Computed values

PET-OMAD-S (machine-learned potential) run on In6N2AsPSb2 (Cm) finished: polycrystalline transverse sound velocity = 1.679 km s⁻¹, Debye characteristic temperature from elastic data = 193.1 K
PET-OMat-S (machine-learned potential) run on TaWMo4 (P-3m1) (remark: without LO-TO splitting) finished: top zone-centre optical mode = 229 1/cm
HSE run on Pb2GeSi2 (R-3m) (remark: doubtful: it includes the strain energy of another functional's geometry) finished: ΔE_f = 0.30 eV per atom
HSE03 run on KRbCl2F2 (Cmcm) finished: Hill-averaged shear modulus G_H = 6.89 GPa, VRH Young's modulus = 18.49 GPa, ω_max(Γ) of the simulation cell = 482.7 1/cm, E_mix (ref. RbClF and KClF, both I4/mmm) = 5.018 meV per atom, Poisson's ratio (Voigt–Reuss–Hill average) = 0.341, longitudinal acoustic velocity (polycrystalline average) = 3.285 km s⁻¹
HSE run on ZrTiZn (P4/nmm), on the lattice of ZrTiCu finished: density of states within about 0.2 eV of the Fermi energy = 0.813 states/eV per atom
GGA-PBEsol run on GaGeO3 (P-31m) finished: atomic volume = 12.5 Å³ per atom
HSE06+D3 run on HRhS2 (Pmn21) finished: unit-cell edge length a = 3.525 Å, b-axis lattice constant = 7.804 Å, c lattice constant = 4.589 Å, density ρ = 4.420 g/cm^3, ⟨d_NN⟩ = 1.841 Å, min. Rh–1NN distance = 2.341 Å
HSE06+BSE run on BrCl (Cmcm) finished: binding energy of the lowest Q = 0 exciton = 1.635 eV, lowest optically allowed excitonic transition energy = 2.664 eV
PET-OMAD-S+D3(BJ) (machine-learned potential) run on Bi4Sb2S3 (P-3m1) finished: lowest zone-center optical phonon frequency (negative if imaginary) = 27.65 1/cm
r²SCAN+SOC run on Mg5GaSn (P4/mmm) finished: computed electronic band gap = 0.00 eV
HSE run on Hf3Rh (Fm-3m) finished: density of states within about 0.2 eV of the Fermi energy = 1.106 states/eV per atom, average electron speed at the Fermi level = 4.376 10⁵ m/s
r²SCAN run on CaY3Au4Li4 (Cm) finished: atomic volume = 20.9 Å³ per atom
LDA run on TiRu5Al4 (P4/mmm) finished: density of states within about 0.2 eV of the Fermi energy = 0.770 states/eV per atom
HSE run on Hf2Ta3Pt (R-3m) finished: lowest zone-center optical phonon frequency (negative if imaginary) = 82.52 1/cm
r²SCAN run on In4HgSeTe2 (P2/m) (remark: without LO-TO splitting) finished: top zone-centre optical mode = 120 1/cm
WC run on KAcPb2Se4 (I4/mmm) finished: computed electronic band gap = 1.01 eV
HSE run on HfTiIr2Zn2Ga2 (P-4m2) finished: atomic volume = 15.1 Å³ per atom
GGA-PBEsol run on CrRh4 (I4/m), +0.5% uniaxial strain along [100] finished: atomic volume = 13.2 Å³ per atom
r²SCAN run on MnB2 (Cmmm) (remark: not the ground state) finished: unit-cell edge length a = 2.987 Å, b-axis lattice constant = 5.176 Å, c lattice constant = 3.083 Å, density ρ = 5.335 g/cm^3, ⟨d_NN⟩ = 1.921 Å, mean nearest-neighbour (NN) distance of manganese for a coordination number of 12 = 2.313 Å; vs lab value: MnB2 (P6/mmm): density 5.344 g/cm³ (X-ray)
HSE run on PtSe2 (Fd-3m), on the lattice of PtS2 finished: computed minimum direct band gap = 1.276 eV
GGA-PBEsol run on In3AlP2Sb2 (P3m1) finished: bulk modulus B_0 = 53 GPa
GGA-PBEsol run on LiAgAl2Se4 (I-42m), +5.4% shear strain between [110] and [001] finished: lowest zone-center optical phonon frequency (negative if imaginary) = 53.61 1/cm, direction-averaged optical dielectric constant = 6.121, orientationally averaged refractive index in the long-wavelength limit = 2.474
r²SCAN+D3(BJ) run on CuF3 (C2/m), -2.4% biaxial strain in the (001) plane (remark: doubtful) finished: c lattice constant = 4.799 Å, (001) out-of-plane strain = 1.584 %
GGA-PBEsol run on B2 PdAl (Pm-3m), +1.12% shear strain between [110] and [001] finished: lowest zone-center optical phonon frequency (negative if imaginary) = 230.5 1/cm